Calculated properties

[DD-r²SCANH] AsBe₂Na₂P in #12: theoretical VBM–CBM gap = 2.35 eV
[PET-OMAD-S (machine-learned potential)] InSc₂Zr in #123, biaxially strained by -2% in the (001) plane (remark: doubtful: it relaxed to a cell whose proportions differ from the given one's by over 8%): average volume per atom = 22.0 Å3/atom
[rVV10] Mo₄Se₃ in #166, keeping the Bi₄Se₃ lattice: DOS within ~0.2 eV of EF = 0.504 states/eV per atom, near-EF spin polarization = 34.52 %, maximum atom-resolved spin moment = 2.647 μ_B
[MACE-MPA-0 (machine-learned potential)] Ag₂GeHgS₃Te in #8: E_form = -0.19 eV atom⁻¹
[r²SCAN+D3(BJ)] BaSrMgMoO6 in F-43m: highest phonon frequency at q = 0 for the cell used in the calculation = 817.5 cm-1
[HSE06] AlAsGa₂P₂ in #156: theoretical VBM–CBM gap = 2.21 eV
[PBEsol] ZrTi2Ru3 in P4/mmm: bulk modulus K = 219 GPa
[PBEsol] Cu3Au-type Pd₃Sn, biaxially strained by -1.5% in the (111) plane (remark: without LO-TO splitting): ω_max(Γ) = 223 cm-1
[AM05] Cd₂Hg₂MgS₅ in #160: average volume per atom = 24.9 Å3/atom
[DD-r²SCANH] BaSr2CaSe4 in P2/m: theoretical minimum direct band gap = 3.653 eV
[WC] Mg2Bi2AsP in C2 (remark: doubtful: it includes the strain energy of another functional's geometry): alloy formation enthalpy from the C2 parent compounds Mg₂AsP₃ and Mg₂Bi₃As = 20.96 meV per atom
[OFR2] H₆RuSrZn in #160: average volume per atom = 10.6 Å3/atom
[HSE06] Ir₂PdZr in #123, keeping the ZrIr₂Ni lattice (remark: without LO-TO splitting): ω_max(Γ) = 248 cm-1
[PET-MAD-S 1.6 (machine-learned potential)] F₆PbRb₂Zn in #225: bulk modulus K = 59 GPa
[MACE-MPA-0 (machine-learned potential)] GeTeTi in #129, keeping the HfGeTe lattice: lowest optical phonon frequency at Γ (imaginary shown as negative) = 83.55 cm-1
[WC] ordered Ge₀.₁₂₅Si₀.₈₇₅C in #115 (remark: doubtful: it includes the strain energy of another functional's geometry): E_form = -0.17 eV atom⁻¹